Task: estimate the r2SCAN result for SrCaIn4O8 (strontium calcium indium oxide) (space group R3m).
Answer: average on-site harmonic force constant for strontium 192 N/m, average on-site harmonic force constant for calcium 172 N/m, average on-site harmonic force constant for indium 240 N/m and average on-site harmonic force constant for oxygen 164 N/m

Q: What does r2SCAN give for marcasite CrSb2?
A: The average on-site harmonic force constant for chromium is 138 N/m and the average on-site harmonic force constant for antimony is 116 N/m.

Task: estimate the r2SCAN result for rocksalt YAs.
Answer: average on-site harmonic force constant for yttrium 117 N/m and average on-site harmonic force constant for arsenic 120 N/m

Task: estimate the r²SCAN+rVV10 result for AlSb (space group P42/mnm).
Answer: average on-site harmonic force constant for aluminum 129 N/m and average on-site harmonic force constant for antimony 143 N/m

Q: What does r²SCAN+U give for BiMg2MnO6 (bismuth magnesium manganese oxide) (space group R3)?
A: The average on-site harmonic force constant for bismuth is 264 N/m, the average on-site harmonic force constant for magnesium is 167 N/m, the average on-site harmonic force constant for manganese is 377 N/m and the average on-site harmonic force constant for oxygen is 177 N/m.

Q: What does r²SCAN+U give for MnInGaF6 (manganese indium gallium fluoride) (space group P312)?
A: The average on-site harmonic force constant for manganese is 167 N/m, the average on-site harmonic force constant for indium is 24 N/m, the average on-site harmonic force constant for gallium is 360 N/m and the average on-site harmonic force constant for fluorine is 109 N/m.

Task: estimate the r2SCAN result for cubic spinel Zn2GeO4 (space group Fd-3m).
Answer: average on-site harmonic force constant for zinc 151 N/m, average on-site harmonic force constant for germanium 505 N/m and average on-site harmonic force constant for oxygen 222 N/m

Q: What does r2SCAN give for ThCr2Si2-type BaRh2As2 (space group I4/mmm)?
A: The average on-site harmonic force constant for barium is 49 N/m, the average on-site harmonic force constant for rhodium is 180 N/m and the average on-site harmonic force constant for arsenic is 146 N/m.

Q: What does r2SCAN give for alpha-ZrS2O8?
A: The average on-site harmonic force constant for zirconium is 344 N/m, the average on-site harmonic force constant for sulfur is 1242 N/m and the average on-site harmonic force constant for oxygen is 381 N/m.

Q: What does r2SCAN give for rock-salt MgS (space group Fm-3m)?
A: The average on-site harmonic force constant for magnesium is 78 N/m and the average on-site harmonic force constant for sulfur is 109 N/m.

Task: estimate the r2SCAN result for SrO2 (space group C2/c).
Answer: average on-site harmonic force constant for strontium 131 N/m and average on-site harmonic force constant for oxygen 177 N/m

Task: estimate the r²SCAN+U result for BaCrP2O8 (space group C2/m).
Answer: average on-site harmonic force constant for barium 79 N/m, average on-site harmonic force constant for chromium 447 N/m, average on-site harmonic force constant for phosphorus 917 N/m and average on-site harmonic force constant for oxygen 331 N/m

Q: What does r2SCAN give for Gd2O3 (space group Ia-3)?
A: The average on-site harmonic force constant for gadolinium is 232 N/m and the average on-site harmonic force constant for oxygen is 148 N/m.

Q: What does r²SCAN+rVV10 give for PdSe6Br2 (space group P-1)?
A: The average on-site harmonic force constant for palladium is 179 N/m, the average on-site harmonic force constant for selenium is 130 N/m and the average on-site harmonic force constant for bromine is 63 N/m.

Task: estimate the r2SCAN result for V3CP (space group Cmcm).
Answer: average on-site harmonic force constant for vanadium 214 N/m, average on-site harmonic force constant for carbon 277 N/m and average on-site harmonic force constant for phosphorus 237 N/m

Task: estimate the r²SCAN+U result for Ca2MnRhO6 (calcium manganese rhodium oxide) (space group P2_1/m).
Answer: average on-site harmonic force constant for calcium 133 N/m, average on-site harmonic force constant for manganese 310 N/m, average on-site harmonic force constant for rhodium 464 N/m and average on-site harmonic force constant for oxygen 173 N/m